monoclinic barium copper arsenide Ba<sub>3</sub>Cu<sub>2</sub>As<sub>4</sub> [C2/m]
functional: GGA-PBE
density of states within about 0.2 eV of the Fermi level: 0.562 states/eV per atom

cubic strontium scandium rhenium oxide Sr<sub>2</sub>ScReO<sub>6</sub> [Fm-3m]
functional: optB86b-vdW
density of states within about 0.2 eV of the Fermi level: 0.430 states/eV per atom

PtNi3 [P2/m]
functional: GGA-PBEsol
density of states within about 0.2 eV of the Fermi level: 1.436 states/eV per atom
mean Fermi velocity: 2.647 10⁵ m/s
spin polarisation near the Fermi level: -56.55 %
largest spin moment on one atom: 0.726 μB

rutile VO2 [P42/mnm]
functional: GGA-PBEsol
density of states within about 0.2 eV of the Fermi level: 0.507 states/eV per atom
spin polarisation near the Fermi level: 82.84 %
largest spin moment on one atom: 0.801 μB

monoclinic TaNbW<sub>2</sub> intermetallic [P2/m], biaxial ε<sub>∥</sub> = -2%, (001) plane
functional: GGA-PBE
density of states within about 0.2 eV of the Fermi level: 0.639 states/eV per atom

ScBP2 [P-3m1]
functional: GGA-PBEsol
density of states within about 0.2 eV of the Fermi level: 0.271 states/eV per atom

tetragonal lanthanum titanium ruthenium oxide La<sub>2</sub>TiRuO<sub>6</sub> [P4/mmm], 2 GPa
functional: r2SCAN meta-GGA
density of states within about 0.2 eV of the Fermi level: 0.258 states/eV per atom

trigonal Hf1 Hg1 N1 Sb1 [P3m1]
functional: GGA-PBE
remark: doubtful
density of states within about 0.2 eV of the Fermi level: 0.172 states/eV per atom

monoclinic Au4 Br2 Cl1 N3 [C2], +3% strain along the [100] axis, no transverse cell relaxation
functional: r2SCAN meta-GGA
remark: doubtful
density of states within about 0.2 eV of the Fermi level: 0.187 states/eV per atom

rhombohedral C5 Ge1 Si4 [R3m], 1.5 GPa
functional: GFN1-xTB (tight binding)
density of states within about 0.2 eV of the Fermi level: 0.190 states/eV per atom

orthorhombic lithium yttrium silver phosphide LiYAgP<sub>2</sub> [Pmmm], -2% strain applied along the [010] axis
functional: GGA-PBEsol
density of states within about 0.2 eV of the Fermi level: 0.431 states/eV per atom
energy relative to the unstrained cell: 2.954 meV/atom
uniaxial stress, positive in tension: -2.514 GPa

tetragonal Pb<sub>2</sub>Al intermetallic [I4/mmm]
functional: GGA-PBE
density of states within about 0.2 eV of the Fermi level: 0.628 states/eV per atom

anti-CdI2-type tantalum hemicarbide, (0001) biaxial strain, ε<sub>∥</sub> = +2%, ε<sub>⊥</sub> = 0
functional: MS2
density of states within about 0.2 eV of the Fermi level: 0.242 states/eV per atom
mean Fermi velocity: 4.179 10⁵ m/s
energy relative to the unstrained cell: 21.43 meV/atom
mean in-plane stress, positive in tension: 12.25 GPa

Pt1 S3 Se1 Ta1, atomically thin sheet
functional: r2SCAN meta-GGA
density of states within about 0.2 eV of the Fermi level: 0.608 states/eV per atom

hexagonal silver cadmium nitride AgCdN [P-6m2]
functional: GGA-PBEsol
density of states within about 0.2 eV of the Fermi level: 0.082 states/eV per atom
shear modulus (Hill average): 21.35 GPa
Young's modulus (Hill average): 59.50 GPa
elastic constant C11: 112.4 GPa
elastic constant C12: 91.07 GPa
elastic constant C13: 48.11 GPa

hexagonal NbAl intermetallic [P-6m2]
functional: GGA-PBEsol
density of states within about 0.2 eV of the Fermi level: 0.693 states/eV per atom
mean Fermi velocity: 4.801 10⁵ m/s

B2 AlNi [Pm-3m], biaxial ε<sub>∥</sub> = +4.5%, (111) plane
functional: GGA-PBEsol
density of states within about 0.2 eV of the Fermi level: 0.438 states/eV per atom
mean Fermi velocity: 7.048 10⁵ m/s
energy relative to the unstrained cell: 51.59 meV/atom
mean in-plane stress, positive in tension: 14.52 GPa

Ti2NbMoSi4 [Pmm2]
functional: GGA-PBEsol
density of states within about 0.2 eV of the Fermi level: 0.513 states/eV per atom

Ru2PtNiAl4 [P4/mmm], on the lattice of Co2PtNiAl4
functional: GGA-PBEsol
density of states within about 0.2 eV of the Fermi level: 0.426 states/eV per atom

hexagonal TiCu intermetallic [P-6m2], 7.5 GPa
functional: GGA-PBE
density of states within about 0.2 eV of the Fermi level: 0.970 states/eV per atom
mean Fermi velocity: 3.140 10⁵ m/s

monoclinic Ge1 Ni2 Pt2 Si3 [Pm], biaxial ε<sub>∥</sub> = +0.8%, (001) plane
functional: r2SCAN meta-GGA
density of states within about 0.2 eV of the Fermi level: 0.217 states/eV per atom

rhombohedral lead germanide PbGe<sub>3</sub> [R3m]
functional: GGA-PBEsol
density of states within about 0.2 eV of the Fermi level: 0.141 states/eV per atom

omega-phase titanium, biaxial ε<sub>∥</sub> = +1.6%, (11-20) plane
functional: GGA-PBEsol
density of states within about 0.2 eV of the Fermi level: 0.995 states/eV per atom
energy relative to the unstrained cell: 5.939 meV/atom
mean in-plane stress, positive in tension: 3.632 GPa

trigonal C1 N2 Sn1 Ti2 [P3m1]
functional: r2SCAN meta-GGA
density of states within about 0.2 eV of the Fermi level: 0.241 states/eV per atom

tetragonal molybdenum gallium arsenide MoGaAs [I4mm], biaxial ε<sub>∥</sub> = -0.8%, (110) plane
functional: GGA-PBEsol
density of states within about 0.2 eV of the Fermi level: 0.217 states/eV per atom
mean Fermi velocity: 3.570 10⁵ m/s
energy relative to the unstrained cell: 2.399 meV/atom
mean in-plane stress, positive in tension: -3.305 GPa

tetragonal strontium titanium manganese oxide Sr<sub>2</sub>TiMnO<sub>6</sub> [P4/mmm], +2% strain along the [100] axis, no transverse cell relaxation
functional: DFT-LDA
remark: not the ground state; doubtful
density of states within about 0.2 eV of the Fermi level: 0.127 states/eV per atom
spin polarisation near the Fermi level: 92.32 %

tetragonal Mn<sub>2</sub>Fe<sub>2</sub>CoNi<sub>3</sub> intermetallic [P4mm], (001) biaxial strain, ε<sub>∥</sub> = +3%, ε<sub>⊥</sub> = 0
functional: GGA-PBEsol
density of states within about 0.2 eV of the Fermi level: 1.231 states/eV per atom
spin polarisation near the Fermi level: 26.81 %
largest spin moment on one atom: 2.619 μB
energy relative to the unstrained cell: 23.39 meV/atom
mean in-plane stress, positive in tension: 11.43 GPa

trigonal tantalum niobium nitride TaNbN [P3m1], -1% strain applied along the [0001] axis
functional: RPBE
density of states within about 0.2 eV of the Fermi level: 0.366 states/eV per atom
mean Fermi velocity: 6.487 10⁵ m/s

Na2AgSn [P63/mmc], +0.75% uniaxial strain along [0001]
functional: PBE+D3(BJ)
density of states within about 0.2 eV of the Fermi level: 0.525 states/eV per atom
energy relative to the unstrained cell: 0.168 meV/atom
uniaxial stress, positive in tension: 0.290 GPa

orthorhombic Ge1 Hf1 O6 Ta1 [Imm2], 15 GPa
functional: WC
density of states within about 0.2 eV of the Fermi level: 0.093 states/eV per atom

orthorhombic Fe<sub>5</sub>Co<sub>4</sub>Ni intermetallic [Cmmm]
functional: RPBE
density of states within about 0.2 eV of the Fermi level: 0.880 states/eV per atom
spin polarisation near the Fermi level: -68.93 %
largest spin moment on one atom: 2.778 μB

monoclinic Ge4 Si3 Sn3 [Cm], biaxial ε<sub>∥</sub> = -2%, (001) plane
functional: r2SCAN meta-GGA
density of states within about 0.2 eV of the Fermi level: 0.058 states/eV per atom
energy relative to the unstrained cell: 8.991 meV/atom
mean in-plane stress, positive in tension: -2.801 GPa